At the optPBE-vdW level, the (110) surface of NbK3Se2Te2 in Fmm2, #42 (20.2 Å thick film) (remark: doubtful: it includes the strain energy of another functional's geometry) shows a surface energy of 0.28 J/m².
At the PBEsol level, the (110) surface of Zr2ScMg in Pmm2, #25 (5.1 Å thick film) shows a surface energy of 1.33 J/m².
According to r2SCAN+rVV10, the (100) surface of ordered Cd0.5Zn0.5O in Pna21, #33 (14.7 Å thick film) has a surface energy of 1.14 J/m².
According to MACE-MPA-0 (machine-learned potential), the (100) surface of orthorhombic perovskite InYO3 (11.6 Å thick film) has a surface energy of 1.16 J/m².
At the rVV10 level, the (11-20) surface of Cu2UAs2 in P-3m1, #164 (8.0 Å thick film) (remark: doubtful: it includes the strain energy of another functional's geometry) shows a surface energy of 1.16 J/m².
According to PET-OMat-S (machine-learned potential), the (10-10) surface of Sn3NiRu2Sc3 in P-62m, #189 (12.8 Å thick film) has a surface energy of 1.39 J/m².
At the r2SCAN level, the (100) surface of InAl2NP2 in I-4m2 (5.6 Å film) shows a surface energy of 0.95 J/m².
At the optB88-vdW level, the (001) surface of AlGa2InIrCa in Pmma, #51 (14.2 Å thick film) (remark: doubtful: it includes the strain energy of another functional's geometry) shows a surface energy of 1.07 J/m².
At the LDA level, the (10-11) surface of Ag2Sc2C in R-3m, #166 (11.2 Å thick film) (remark: doubtful: it includes the strain energy of another functional's geometry) shows a surface energy of 1.11 J/m².
At the r2SCAN level, the (10-10) surface of Mo2PtC in P-3m1 (5.0 Å film) shows a surface energy of 2.21 J/m².
According to PET-MAD-S 1.6 (machine-learned potential), the (111) surface of Ti3Ga in Pm-3m (13.7 Å film) has a surface energy of 2.04 J/m².
According to HSE06, the (100) surface of SrPtAuAl5 in Imm2 (10.3 Å film) (remark: doubtful: it includes the strain energy of another functional's geometry) has a surface energy of 1.23 J/m².
According to HISS, the (001) surface of RuMn5Nb6 in Immm, #71 (19.4 Å thick film) (remark: doubtful: it includes the strain energy of another functional's geometry) has a surface energy of 3.62 J/m².
At the r2SCAN level, the (101) surface of InRu4Sc5 in P4/mmm, #123 (12.6 Å thick film) shows a surface energy of 2.07 J/m².
At the r2SCAN+D3(BJ) level, the (100) surface of LiNa2PSe4 in I-4, #82 (7.1 Å thick film) (remark: doubtful: it includes the strain energy of another functional's geometry) shows a surface energy of 0.33 J/m².
At the HSE06 level, the (001) surface of W2Ti in I4/mmm, #139 (4.7 Å thick film) (remark: doubtful: it includes the strain energy of another functional's geometry) shows a surface energy of 4.36 J/m².